B1 FRb, uniaxial [001] strain of -1% by DFT (PBEsol) → computed band gap 5.61 eV; vs experimental value: unstrained FRb (NaCl structure, Fm-3m): band gap 10.3 eV
Bi2OS2 (P4/nmm), at 4 GPa by CHGNet 0.3.0+D3(BJ) (machine-learned potential) → volume 19.6 Å³/atom
K<sub>4</sub>IrS<sub>4</sub> (potassium iridium sulfide) (#12) by r2SCAN meta-GGA (remark: not the ground state) → formation energy -0.94 eV/atom
Au<sub>2</sub>GeSe<sub>3</sub> (#36) by DFT (PBEsol) → formation energy -0.05 eV/atom
Ti-Al-Co compound TiAlCo<sub>2</sub> (#123) by DFT (PBEsol) → volume 11.9 Å³/atom
Cd-Zr-Mo compound CdZr<sub>2</sub>Mo (#123) by HSE06 hybrid DFT (remark: doubtful: it includes the strain energy of another functional's geometry) → formation energy -0.12 eV/atom
ordered In<sub>0.25</sub>Al<sub>0.75</sub>Sb<sub>0.5</sub>As<sub>0.5</sub> (#160) by HSE06 hybrid DFT → lattice constant a 4.247 Å, lattice constant c 41.95 Å, density 4.478 g/cm³, mean distance to the nearest neighbour 2.564 Å, shortest distance from Al to its first shell of neighbours 2.466 Å, longest distance from Al to its first shell of neighbours 2.667 Å
C<sub>6</sub>F<sub>4</sub>I<sub>2</sub> (#14), pressure: 2 GPa by HSE06+D3 → computed band gap 4.03 eV